compound  space group  system  theory  remark  surface energy σ [J/m²]
ScTiNi  Pnma  (001) surface, 7.3 Å film  vdW-DF2  doubtful: it includes the strain energy of another functional's geometry  1.53
FeCoNi2  P-3m1  (10-10) surface, 8.5 Å film  HISS  doubtful: it includes the strain energy of another functional's geometry  0.82
Y6Sb5Se  C2/m  (010) surface, 12.8 Å film  HSE06  doubtful: it includes the strain energy of another functional's geometry  1.15
monoclinic Ca3Ga2Ge4  C2/m  (010)-oriented surface, 4.1 Å thin film  r2SCAN  -  0.89
GaAl4P4As  Cm  (010) surface, 7.8 Å film  WC  doubtful: it includes the strain energy of another functional's geometry  0.96
orthorhombic Hg5Se3Te2  Imm2  (010)-oriented surface, 11.1 Å thin film  Stillinger-Weber (force field)  -  0.50
orthorhombic Ag3AuMg  Cmcm  (110)-oriented surface, 7.9 Å thin film  PBEsol  -  1.26
trigonal N2PU2  P-3m1  (11-20)-oriented surface, 3.7 Å thin film  PBEsol  -  1.70
tetragonal Ba2LaRh  P4/nmm  (100)-oriented surface, 12.3 Å thin film  vdW-DF-cx  doubtful: it includes the strain energy of another functional's geometry  0.84
orthorhombic GaTi2  Cmcm  (001)-oriented surface, 6.8 Å thin film  PBEsol  -  2.02
hexagonal IrNpSn  P-62m  (10-10)-oriented surface, 19.0 Å thin film  SevenNet-0 (machine-learned potential)  -  0.93
hexagonal RbScTe2  P6_3/mmc  (11-20)-oriented surface, 8.5 Å thin film  MACE-MPA-0+D3(BJ) (machine-learned potential)  -  0.55
tetragonal BaSe4TiZn  P4/nbm  (100)-oriented surface, 12.2 Å thin film  MACE-MPA-0 (machine-learned potential)  -  0.18
tetragonal LaPdRuSi2  I-4m2  (100)-oriented surface, 12.3 Å thin film  PET-MAD-S 1.6 (machine-learned potential)  -  1.63
trigonal F6GeLiRb  P312  (11-20)-oriented surface, 5.2 Å thin film  PBEsol  -  0.25
rhombohedral AsGaSZn  R3m  (11-20)-oriented surface, 13.7 Å thin film  r2SCAN+D3(BJ)  -  0.76